Computed values

formula; symmetry; case; theory; remark; result
Pd4Cu3Sn2; C2/m; (100)-plane biaxial strain: -1%; DFT-HSE06; -; calculated band gap 0.00 eV
Sc2Pd3ZnSi4; P-4m2; -; MACE-MPA-0 (machine-learned potential); -; volume 16.3 Å³ per atom
ZnMn2SnO6; R3; without spin polarization; r²SCAN+rVV10; doubtful: it includes the strain energy of another functional's geometry; energy relative to the ferromagnetic start 2064 meV per Mn atom
HfZrSn2O8; Pm; -; MS2; doubtful; hole mass (harmonic mean over directions) 4.763 m_e
SrLa2SnO6; R3; (0001)-plane biaxial strain: +2%; DFT-r2SCAN; -; calculated band gap 4.01 eV
Mg4ZnCdO6; C2; +2% uniaxial strain along [010], other dimensions held; DFT-HSE06; -; "mean distance to the nearest neighbour 2.092 Å; shortest distance from Cd to its first shell of neighbours 2.272 Å; longest distance from Cd to its first shell of neighbours 2.300 Å"
Pt3Au5; Cmmm; -; PET-MAD-S 1.6 (machine-learned potential); doubtful: it relaxed to a cell whose proportions differ from the given one's by over 8%; lowest optical phonon at the zone centre (negative if imaginary) 58.24 cm⁻¹
ScCr5; C2/m; -; DFT-r2SCAN; -; bulk modulus 193 GPa